Crystal, Symmetry, Case, Theory, Remark, Result
monoclinic Bi2Te2S, P2_1/m, p-type conduction, HSE06+SOC, -, "S (300 K, doping 1e+18 cm⁻³) -80 μV/K; S (300 K, doping 1e+19 cm⁻³) 390 μV/K; S (300 K, doping 1e+20 cm⁻³) 234 μV/K; S (300 K, doping 1e+21 cm⁻³) 56 μV/K"
LiZnPO4·H2O, Pna21, -, DFT-r2SCAN, -, constant-volume specific heat capacity at 298 K 0.825 J/g·K
monoclinic GaTaO4 (gallium orthotantalate), C2/m, 600 K, DFT-r2SCAN, -, lattice thermal conductivity along the a axis 3.6 W/mK; κ_ph ∥ b 5.7 W/mK; κ_L along c 4.1 W/mK
osbornite (titanium(III) nitride), -, 300 K, DFT-r2SCAN, -, Λ_median of heat-carrying phonons 270 nm; median phonon group velocity (heat-carrying modes) 4.8 km/s; median relaxation time τ of the heat carriers 51 ps
monoclinic ScO2 (scandium dioxide), C2/m, CB electrons, r2SCAN+SOC, -, "S (600 K, doping 1e+18 cm⁻³) -766 μV/K; S (600 K, doping 1e+19 cm⁻³) -568 μV/K; S (600 K, doping 1e+20 cm⁻³) -370 μV/K; S (600 K, doping 1e+21 cm⁻³) -178 μV/K"
rhombohedral CoSi(BO3)2, R-3, -, r2SCAN+U and HSE06, -, highest longitudinal-optic (LO) polar mode frequency 1446 cm⁻¹
HgZnSe2, Pna21, holes, HSE06+SOC, -, "S (300 K, doping 1e+18 cm⁻³) 467 μV/K; S (300 K, doping 1e+19 cm⁻³) 280 μV/K; S (300 K, doping 1e+20 cm⁻³) 125 μV/K; S (300 K, doping 1e+21 cm⁻³) 39 μV/K"
orthorhombic CsAgBr2, Cmcm, -, r2SCAN and r2SCAN+rVV10, -, static ε_r 7.7
zircon-type holmium(III) phosphate, -, 600 K, DFT-r2SCAN, -, Λ_median of heat-carrying phonons 34 nm; median phonon group velocity (heat-carrying modes) 3.5 km/s; median relaxation time τ of the heat carriers 10 ps
tetragonal AgAlSiSe4, I-4, -, DFT-r2SCAN, signs depend on the cell's orientation, NLO coefficient d14 19.4 pm/V; NLO coefficient d31 -1.73 pm/V
hexagonal Ba3SrTa2O9, P6_3/mmc, -, DFT-r2SCAN, -, computed E_g 4.47 eV
orthorhombic YIrSn, Pnma, -, DFT-r2SCAN, -, pressure coefficient dω/dp of the highest optical phonon 3.1 cm-1/GPa; −∂ln ν/∂ln V for the topmost phonon mode 1.98; minimum mode Grüneisen parameter for frequencies at or above 50 cm-1 0.8; K_0 126 GPa
cubic MgTe (magnesium telluride), F-43m, -, r2SCAN+rVV10, -, average on-site force constant of Mg 80 N/m; average on-site force constant of Te 94 N/m
L12 ScRh3, -, -, DFT-r2SCAN, -, ħΩ_p 6.0 eV; rms electron speed at E_F 0.46 ×10⁶ m/s; D(E_F) including both spins 0.94 per eV per atom; electron–phonon mass-enhancement parameter λ 0.44; transport electron-phonon coupling constant 0.49; energy below which phonons contribute 50% of the transport coupling constant λ_tr 18 meV
triclinic NaGdCl4, P-1, -, r2SCAN+rVV10, -, "rms displacement u_rms of Na along [100] at T = 298 K 0.165 Å; Na rms displacement from equilibrium along b, ⟨u_b²⟩^(1/2), at 298 K 0.173 Å; rms displacement of Na along c at 298 K 0.154 Å; rms displacement u_rms of Gd along [100] at T = 298 K 0.113 Å; Gd rms displacement from equilibrium along b, ⟨u_b²⟩^(1/2), at 298 K 0.109 Å; rms displacement of Gd along c at 298 K 0.113 Å"
monoclinic BaV2O6 (barium metavanadate), P2_1/c, -, DFT-r2SCAN, -, highest longitudinal-optic (LO) polar mode frequency 989 cm⁻¹